First-principles data

- Sc5Ge2 (C2/c): r2SCAN (remark: the magnetic order is undecided) magnetization M 0.00 μB/atom
- α-sodium hexafluoroaluminate: r2SCAN magnetization M 0.00 μB/atom
- lithium cadmium tin telluride (Li2CdSnTe4) (Pmn21, #31): r2SCAN+rVV10 magnetization M 0.00 μB/atom
- VSi2N4 (P63/mmc): r2SCAN (remark: the magnetic order is undecided) magnetization M 0.14 μB/atom
- zinc gallium oxide (Zn2Ga2O5) (Cmc21, #36): r2SCAN magnetization M 0.00 μB/atom
- intermetallic Mn13Pd7Ga (Imm2, #44): r2SCAN magnetization M 0.19 μB/atom
- intermetallic Ti6IrCu (P21/m, #11): r2SCAN (remark: the magnetic order is undecided) magnetization M 0.00 μB/atom
- CoMo4S8 (P3m1): PBEsol (remark: the magnetic order is undecided) magnetization M 0.04 μB/atom
- Bi2Se (P-3m1): r2SCAN+rVV10 magnetization M 0.00 μB/atom
- copper gold germanide (Cu2AuGe) (Cmmm, #65): r2SCAN magnetization M 0.00 μB/atom
- copper carbide (CuC) (P-3m1, #164): r2SCAN+rVV10 magnetization M 0.00 μB/atom
- AgHg2InSe4 (I-42m): r2SCAN+rVV10 magnetization M 0.00 μB/atom